RPBE gives Ge in the symmetric tilt Σ3(112)/[1-10] GB of fcc Cu (1 solute atom per 0.63 nm²) (remark: only its sign in r2SCAN was checked against measurements) a Rice-Wang change in the work of separation per solute atom (negative if embrittling) (solute at its most stable site on either fracture surface) of -0.60 eV.

GGA-PBEsol gives La impurity at the coincidence-matched Cu(111)/Ta(110) (bcc) heterointerface (1 solute per 0.78 nm², 14:10 surface unit cell match, twist angle 10.2°, Ta strain 3.1% and -2.7%) (remark: the same calculation in r2SCAN missed its lab check; an idealized interface, with no sites tried inside the Ta; the conductor would break within itself first) a Rice-Wang change in the work of separation per solute atom (negative if embrittling) (solute on the Cu fracture surface) of -2.33 eV.

r2SCAN meta-GGA gives W at the coincidence interface of Cu(111) with N-terminated TiN(111) (one solute atom per 0.66 nm², matched at 4:3 surface cells, rotated by 30°, TiN strained by -2.4% and -2.4%) (remark: this method missed its lab check; an idealized interface, with no sites tried inside the TiN; the two sides sheared, so it depends on the coverage) a Rice-Wang change in the work of separation per solute atom (negative if embrittling) (solute on the Cu fracture surface) of 1.74 eV and a change in the work of separation per area (solute on the Cu fracture surface) of 0.42 J/m².

RPBE+D4 predicts that Zr at the coincidence interface of Mo(110) with two sheets of graphene (1 solute atom/1.12 nm², supercell matching 16:22 surface cells, rotation θ = 6.2°, ε(graphene) = -0.1%, -2.6%) (remark: the same calculation in r2SCAN missed its lab check; an idealized interface, with no sites tried inside the graphene; its dispersion energy is unsure; its electronic state is unsure) has a Rice-Wang change in the work of separation per solute atom (negative if embrittling) (solute on the graphene fracture surface) of 5.09 eV.

rev-vdW-DF2 predicts that H at the coincidence interface of Cu(111) with two sheets of 2H-MoS2 (one impurity atom per 1.04 nm², near-coincidence match of 19:12 surface cells, in-plane rotation 6.6°, misfit accommodated by straining MoS2 -0.2% and -0.2%) (remark: the same calculation in r2SCAN missed its lab check; an idealized interface, with no sites tried inside the MoS2; includes a transfer of charge that parted faces wouldn't have) has a Rice-Wang change in the work of separation per solute atom (negative if embrittling) (solute on the MoS2 fracture surface) of 1.25 eV.

GGA-PBEsol predicts that C at the Σ11 symmetric tilt grain boundary of bcc W with boundary plane (332) and tilt axis [1-10] (1 solute atom per 0.94 nm²) (remark: only its sign in r2SCAN was checked against measurements) has a Rice-Wang change in the work of separation per solute atom (negative if embrittling) (solute at its most stable site on either fracture surface) of 0.80 eV.

GGA-PBEsol gives S segregated to the (21-31) twin boundary of hcp Ru (1 solute atom per 0.93 nm²) (remark: only its sign in r2SCAN was checked against measurements) a Rice-Wang change in the work of separation per solute atom (negative if embrittling) (solute at its most stable site on either fracture surface) of -2.36 eV.

r2SCAN meta-GGA gives In at the coincidence interface of Mo(110) with Ta-terminated WC-type TaN(0001) (one solute atom per 1.05 nm², matched at 15:14 surface cells, rotated by 0.4°, TaN strained by 1.4% and -0.7%) (remark: this method missed its lab check; an idealized interface, with no sites tried inside the TaN; the host has moments that may be an artifact) a Rice-Wang change in the work of separation per solute atom (negative if embrittling) (solute on the Mo fracture surface) of -1.84 eV and a change in the work of separation per area (solute on the Mo fracture surface) of -0.28 J/m².

RPBE gives Ti segregated to the coincidence interface between Ir(111) and N-terminated wurtzite AlN(000-1) (one impurity atom per 0.77 nm², near-coincidence match of 4:3 surface cells, in-plane rotation 30°, misfit accommodated by straining AlN 1% and 1%) (remark: the same calculation in r2SCAN missed its lab check; an idealized interface, with no sites tried inside the AlN; the fracture surfaces are metastable) a Rice-Wang change in the work of separation per solute atom (negative if embrittling) (solute on the Ir fracture surface) of -1.41 eV.

r2SCAN meta-GGA predicts that interstitial F at the coincidence interface of Al3Sc(111) with O-terminated α-quartz SiO2(0001) (one impurity atom per 0.87 nm², near-coincidence match of 3:4 surface cells, in-plane rotation 30°, misfit accommodated by straining SiO2 1.7% and 1.7%) (remark: this method missed its lab check; an idealized interface, with no sites tried inside the SiO2; the partner has distorted; a lower structure may exist; on the faces it's nearly two separate defects; the conductor would break within itself first; the fracture surfaces are metastable; the bare oxygen-rich face may have a lower form) has a Rice-Wang change in the work of separation per solute atom (negative if embrittling) (solute on the Al3Sc fracture surface) of 0.11 eV and a change in the work of separation per area (solute on the Al3Sc fracture surface) of 0.02 J/m².

r2SCAN meta-GGA predicts that W-site Ni at the commensurate tetragonal WSi2(110)/TiN(111) heterointerface, Ti-terminated on the TiN side (one impurity atom per 0.71 nm², near-coincidence match of 4:9 surface cells, in-plane rotation 0.2°, misfit accommodated by straining TiN 1.2% and 0.4%) (remark: this method missed its lab check; an idealized interface, with no sites tried inside the TiN; the conductor would break within itself first) has a Rice-Wang change in the work of separation per solute atom (negative if embrittling) (solute on the TiN fracture surface) of 1.77 eV and a change in the work of separation per area (solute on the TiN fracture surface) of 0.40 J/m².

GGA-PBEsol predicts that Fe at the Σ3 (112)[1-10] symmetric tilt grain boundary in bcc Mo (one solute atom per 0.73 nm²) (remark: only its sign in r2SCAN was checked against measurements) has a Rice-Wang change in the work of separation per solute atom (negative if embrittling) (solute at its most stable site on either fracture surface) of -0.32 eV.